Computed values

Q: What does HSE06 + transition-state theory with r2SCAN prefactors give for interstitial hydrogen in amorphous InGaZnO4 quenched at 3 K/ps (168-atom sample no. 1) (remark: a learned potential made the glass; the activation energy is too high, to judge by measurements; corrected for the glass's own relaxation)?
A: The activation energy for defect diffusion (charge +1, 100–400 °C) is 1.40 eV and the log10 of the frequency factor D0 for diffusion in cm²/s, charge +1, 100–400 °C is -0.4.

Task: estimate the rev-vdW-DF2//r2SCAN+rVV10 result for the reaction [C2H3O2]* + Ru(tmm)(CO)3 → [C2H3O2]Ru(tmm)(CO)2* + CO (Ru(tmm)(CO)3 = tricarbonyl(trimethylenemethane)ruthenium) at a full inhibitor layer of acetic acid (bound by AcOH + OH* → C2H3O2* + H2O; 3.8 per nm²), less one molecule per cell, on disordered RuO2 layer on Ru(0001), with 3.8 OH per nm² (a model of ruthenium's native oxide) (1.57 nm² cell) (remark: not checked against measurements; its electronic state is in doubt; one patch of a glass that a learned potential made; the reference layer relaxed to a lower form).
Answer: reaction energy to the adsorbed products, relative to the separated reactants 0.95 eV and net reaction energy with reactants and products at infinite separation 1.17 eV

Task: estimate the r2SCAN+rVV10 result for a rearranged form of amorphous SiO2 with OH, after adsorbing 5.5 HCl per nm² (1.45 nm² cell) (remark: a rebuilt layer, which a real surface needn't reach; one patch of a glass that a learned potential made).
Answer: surface-modification-induced change in vacuum level relative to the electrostatic potential at the slab center 1.06 eV

Q: What does DD-r2SCAN + one-dimensional multiphonon theory with HSE06 coupling give for a Ga self-interstitial (Ga_i) in hexagonal gallium nitride (net spin 0 μB at charge +3 and 1 μB at charge +2) (remark: from an extrapolated curve; near or past the s-wave limit, so it only shows fast capture; such values missed their lab check badly, and real capture can be far faster)?
A: The direct nonradiative multiphonon electron capture cross section at T = 300 K, initial charge state +3 is 2.7e-13 cm².

Task: estimate the B2GP-PLYP-D3(BJ)//ωB97X-D3(BJ) result for the gas-phase ion-pair formation e⁻ + NbOBr3 → NbBr3⁺ + O⁻ + e⁻ (remark: not checked against measurements).
Answer: thermochemical onset at 0 K 13.99 eV

Task: estimate the PBE0-D3(BJ) result for the gas-phase reaction ZrCp(NMe2)3 → ZrCpH(NMe2)2 + MeN=CH2 (remark: not checked against measurements).
Answer: ΔH_rxn at 298 K 188.0 kJ/mol and reaction entropy ΔSr (298 K, 1 bar) 169 J/(mol K)

Task: estimate the scalar-relativistic PBE0 result for an isolated pair of neutral C and Zn atoms (lowest electronic state found, head-on collision, by centre-of-mass energy) (remark: not checked against measurements).
Answer: minimum internuclear distance at a collision energy of 1000 eV 0.3532 Å and minimum internuclear distance at a collision energy of 3000 eV 0.217 Å

Q: What does BEEF-vdW on rescaled rev-vdW-DF2 geometries give for atomic nitrogen incorporated interstitially just below the Si-terminated (111) facet of C54 TiSi2 (axes a < b < c, 1.5 N atoms/nm², most stable site 2.15 to 4.3 Å deep) (remark: the same calculation in rev-vdW-DF2 missed its lab check on pure metals; the clean surface is partly reconstructed)?
A: The N absorption energy E_abs referenced to gas-phase NH3 − 3/2 H2 (negative values are exothermic) is 1.43 eV and the E − E(N on surface) is 1.69 eV.

Q: What does rev-vdW-DF2 give for CH2NH adsorbed on the Mo(110) surface?
A: The adsorption-induced change in zero-point energy is 0.01 eV, the net adsorbate charge (Bader partitioning of the electron density) is -0.88 e, the work function shift on adsorption at 1 adsorbate per 1.12 nm² is -0.46 eV and the highest harmonic wavenumber of the adsorbate is 3361 1/cm.

Q: What does DFT-PBEsol give for the C54 TiSi2(001) / fcc Rh(111) junction (listed from the bottom up, matched at 1:3 surface cells, strained by up to 1.3%, close-packed rows parallel, with a the shortest axis and c the longest) (remark: the same calculation in r2SCAN missed its lab check; an idealized interface)?
A: The work of adhesion (WoA) at the bottom TiSi2/top Rh interface is 5.31 J/m^2.

Task: estimate the r2SCAN+rVV10//rev-vdW-DF2 result for CH2CHCCH2 adsorbed on the Rh(211) surface (remark: the same calculation in rev-vdW-DF2 missed its lab check; the slab's lower magnetic state isn't used).
Answer: ΔEf [CH4(g)/H2(g) reference] 3.18 eV

Q: What does DFT-r2SCAN give for GaAs in F-43m (in tension along [100], other stresses relaxed)?
A: The Ga-As bond length (most elongated bond of this type) under a tensile strain of 0% is 2.455 Å, the Ga-As bond length (most elongated bond of this type) under a tensile strain of 1% is 2.459 Å, the Ga-As bond length (most elongated bond of this type) under a tensile strain of 2.5% is 2.464 Å, the Ga-As bond length (most elongated bond of this type) under a tensile strain of 5% is 2.475 Å, the Ga-As bond length (most elongated bond of this type) under a tensile strain of 7.5% is 2.488 Å and the Ga-As bond length (most elongated bond of this type) under a tensile strain of 10% is 2.502 Å.

Task: estimate the HSE06-D3(BJ)//r2SCAN+rVV10 result for the reaction O-H* + MoCl5 → O-MoCl4* + HCl at a full inhibitor layer of ethanol (bound by EtOH + OH* → C2H5O* + H2O; 5.9 per nm²) on amorphous HfO2 with 6.7 OH per nm² (1.19 nm² cell) (remark: not checked against measurements; one patch of a glass that a learned potential made).
Answer: net reaction energy with reactants and products at infinite separation -0.75 eV

Q: What does DFT-HSE06 give for K replacing C (KC) in 4H-silicon carbide in P63mc, #186 (on the 2b site with 4 Si neighbours at a mean 1.88 Å) (remark: the host's gap may be too narrow)?
A: The (1−/2−) thermodynamic transition level above the valence band edge is 2.78 eV and the (1−/2−) thermodynamic transition level below the conduction band edge is 0.36 eV.

Q: What does r2SCAN+rVV10 give for NH2 on the fluorinated (111) surface of bixbyite Y2O3 carrying 3.1 bridging F atoms per nm² (coverage 0.52 per nm², intact)?
A: The deformation energy of the surface is 0.10 eV, the E(adsorbate in adsorbed geometry) − E(relaxed free adsorbate) is 0.01 eV, the adsorbate-surface interaction energy relative to the deformed fragments is -1.01 eV, the change in nonlocal dispersion energy on adsorption is -0.11 eV, the zero-point energy change upon adsorption (ΔZPE) is 0.12 eV and the highest harmonic vibrational frequency of the adsorbate is 3533 1/cm.

Task: estimate the DFT-PBEsol result for interstitial oxygen in a monoclinic HfO2(001) stack between TaN(001) electrodes (1.9 Å from the electrode's outer plane at interface 1, 7.5×10¹³ per cm²) (remark: one site in one model; the defect moves or rebonds away from this site; not checked against measurements).
Answer: E^f at EF of the metal electrode, vs. O2 molecules -6.09 eV

Task: estimate the transition-state theory on r2SCAN+rVV10 result for a single Mo adatom on one layer of pseudomorphic Rh on Cu(111) (remark: not checked against measurements; the program warned about an electronic state; the slab's magnetism may be an artefact; the added element's arrangement is assumed; the prefactor is assumed, and may be tenfold off).
Answer: k_hop per path along the easiest direction (T = 25 °C) 5.9e+07 s⁻¹, k_hop per path along the easiest direction (T = 100 °C) 7.6e+08 s⁻¹, k_hop per path along the easiest direction (T = 250 °C) 1.5e+10 s⁻¹ and k_hop per path along the easiest direction (T = 400 °C) 8.4e+10 s⁻¹

Task: estimate the RPBE + transition-state theory with r2SCAN vibrations result for zirconium disilicide in Cmcm, #63 (0.2 at.% excess Si) (remark: the same calculation in r2SCAN missed its lab check on diffusion in compounds; a lower path may exist).
Answer: activation energy for net-transport (non-tracer) diffusion of whole formula units along the a axis at 300 °C 2.84 eV, lg(D∥a/(cm²/s)) for net, non-tracer transport of complete formula units, T = 100 °C -44.2, lg(D∥a/(cm²/s)) for net, non-tracer transport of complete formula units, T = 300 °C -30.7 and lg(D∥a/(cm²/s)) for net, non-tracer transport of complete formula units, T = 400 °C -27.0

Task: estimate the DFT-r2SCAN result for diffusion of the As interstitial or interstitialcy along the Σ13 (510)[001] symmetric tilt grain boundary in diamond-cubic Si (charge 0) (remark: not checked against measurements).
Answer: E(segregated defect) − E(same defect in bulk Si) -2.24 eV

Task: estimate the ωB97M-V//r2SCAN+rVV10 result for the reaction Al* + 3 F* + HI(g) → Al vacancy + AlF2I(g) + HF(g) at a top Al atom (originally bonded to 3 F and 3 O) on fluorinated α-Al2O3(0001), with 10.2 F per nm² (in a rebuilt form of the surface, 1.37 nm² cell) (remark: r2SCAN+rVV10 missed its lab check on which materials etch; the starting site has a lower form; the surface has many rebuilt forms, and lower ones may exist).
Answer: overall energy of reaction per atom etched 4.90 eV

Task: estimate the rev-vdW-DF2//r2SCAN+rVV10 result for the reaction Co* + 2 HCl(g) + CO(g) → CoCl2(CO)(g) + H2(g) at the added Co atom (originally bonded to 3 Co) on Co(0001) with an adatom (1.31 nm² cell) (remark: not checked against measurements; another spin state is close in energy).
Answer: overall energy of reaction per atom etched -0.78 eV

Q: What does rev-vdW-DF2 give for TiH adsorbed on N/Ti-terminated TiN(100)?
A: The shortest interfacial Ti–N bond, adsorbate Ti to surface N is 1.87 Å, the shortest Ti_ads–Ti_surf distance is 2.77 Å, the shortest interfacial H–Ti bond, adsorbate H to surface Ti is 1.94 Å and the r(Ti–H) within the adsorbate is 1.85 Å.

Task: estimate the DFT-HSE06 result for the O-vacancy pair (ON–VN) in disilicon dinitride oxide in Cmc21, #36 (in its lowest form at each charge) (remark: not checked against measurements).
Answer: V_rel (q = -1, EF = VBM) 4.1 Å^3 and relaxation volume for q = -1, EF at the CBM -5.2 Å^3

Q: What does rev-vdW-DF2 give for Ta(HCl)(NH2)Cl3 adsorbed on (10-11)-oriented ε-TaN terminated by nitrogen atoms?
A: The r(Ta–N) within the adsorbate is 2.16 Å and the longest nitrogen-hydrogen bond length in the adsorbate is 1.03 Å.

Q: What does transition-state theory on HSE06-D3(BJ) on r2SCAN+rVV10 geometries give for a single hydrogen atom on a suspended graphene membrane with one carbon atom missing (remark: not checked against measurements; only between two bound sites, not for getting free; leaving the opening costs more; rough, by a factor of ten or more; no tunnelling)?
A: The log10 of the rate constant in s⁻¹ for crossing the barrier through the sheet from the landing site at 25 °C is 5.4 and the log10 of the rate constant in s⁻¹ for crossing the barrier through the sheet from the landing site at 400 °C is 9.8.

Q: What does DFT-r2SCAN give for interstitial H near a-SiO2 on a-InGaZnO4, model 2 (0.4 Å into the amorphous SiO2 from interface 2, bonded to 1 O at charge +1, bonded to 1 Zn at charge -1) (remark: one site in one model; one charge is only metastable; its depth differs with its charge; the same calculation in HSE06 missed its lab check)?
A: The (+1/-1) charge transition level above the VBM of amorphous InGaZnO4 is 2.47 eV.

Task: estimate the DFT-PBEsol result for a coherent epitaxial Ni layer on clean MgO(100) (remark: the same calculation in r2SCAN+rVV10 missed its lab check on wetting).
Answer: per-atom energy of deposited monolayer 1 relative to the unstrained bulk metal (negative if the film wets the substrate) 2.29 eV, energy per atom to add ML 2, referenced to strain-free bulk metal -0.25 eV, energy per atom to add ML 3, referenced to strain-free bulk metal 0.11 eV, difference in surface energy between the 1 ML-covered and clean substrate, film atoms referenced to the bulk metal 4.16 J/m^2 and adsorption energy per atom of the first monolayer, free-atom reference (positive = exothermic) 3.17 eV

Q: What does scalar-relativistic r2SCAN give for an isolated neutral Fe–Rb atom pair (lowest electronic state found, spin-unrestricted)?
A: The excess of α over β electrons at an interatomic distance of 2 Å is 3, the excess of α over β electrons at an interatomic distance of 2.2 Å is 3 and the excess of α over β electrons at an interatomic distance of 2.4 Å is 3.

Task: estimate the transition-state theory on ωB97M-V//PBE0-D3(BJ) result for the gas-phase reaction Si(NMe2)4 + H2O → Si(NMe2)3(OH) + HNMe2 (remark: not checked against measurements; the barrier from the reactants' complex may be much higher).
Answer: log10 of the effective first-order rate constant in s⁻¹ for 100 Pa of coreactant at 200 °C -9.5, log10 of the effective first-order rate constant in s⁻¹ for 100 Pa of coreactant at 300 °C -7.5 and log10 of the effective first-order rate constant in s⁻¹ for 100 Pa of coreactant at 400 °C -6.0

Q: What does HSE06 on r2SCAN geometries give for an O atom (bonded to 2 Ga and 1 Zn at 1.85 to 2.05 Å) in amorphous In-Ga-Zn oxide (In:Ga:Zn = 1:3:2) (defect-free, quenched sample 3) (remark: such values missed their lab check; a learned potential made the glass)?
A: The ¹⁷O C_Q is 3.97 MHz.

Task: estimate the r2SCAN+SOC + Boltzmann transport with a constant relaxation time result for the Y-Pd-In compound Y5Pd2In4 in Pbam, #55 (r2SCAN structure, axes c < a < b) (remark: the same calculation in r2SCAN missed its lab check on Hall coefficients for a constant mean free path; a component's sign depends on the scattering that is assumed; so anisotropic that a polycrystal's value can lie far from the mean).
Answer: initial slope dρ_H/dB of the ordinary Hall resistivity for B ∥ a at 295 K (negative if electron-like) -3.21 ×10⁻¹⁰ m³/C, ordinary RH (B ∥ b, B → 0, 295 K) 2.32 ×10⁻¹⁰ m³/C, weak-field ordinary Hall constant at 295 K for a c-axis field (positive if hole-like) 1.25 ×10⁻¹⁰ m³/C and 295 K ordinary Hall coeff. (low field, avg. over directions, − for electrons, + for holes) 0.118 ×10⁻¹⁰ m³/C

Task: estimate the ωB97M-V//ωB97X-D3(BJ) result for the dissociation of YCl2(SH)⁺ into YCl2⁺ and SH in the gas phase (remark: not checked against measurements).
Answer: energy of dissociation at 0 K 1.24 eV